Calculated properties

Q: What does r²SCAN give for CuSb [Cmcm]?
A: The formation energy is 0.07 eV per atom.